Simulation summary

Calculations on Ba4LuRe2O12 in R-3m with r2SCAN yield an electron occupation of the 5p subshell per barium atom of 5.9, a mean energy of the filled barium 5p states measured from the Fermi level of -13.13 eV, an electron occupation of the 5d subshell per lutetium atom of 1.3, a mean energy of the filled lutetium 5d states measured from the Fermi level of -4.84 eV, an electron occupation of the 4f subshell per lutetium atom of 14 and a mean energy of the filled lutetium 4f states measured from the Fermi level of -3.97 eV.
Calculations on Rb2PuHCl6 in P-1 with r2SCAN+U yield a Pu atomic magnetic moment μ(Pu) of 4.71 μ_B.
Calculations on CoRhPd in Cmcm with r2SCAN yield a shear modulus of elasticity of 84.1 GPa, a Young's modulus of 222 GPa, a Poisson's ratio of 0.32, a density of 11 g/cm³, a bulk modulus −V(∂P/∂V) of 207 GPa and a universal anisotropy index A^U of 0.50.
Calculations on Rb2Pm2HfTe6 in C2/m with r2SCAN+rVV10 yield a volume of 39.1 A^3/atom.